DFT results

Ga3 Zn1 (No. 8); DFT-r2SCAN; formation energy 0.0 eV/atom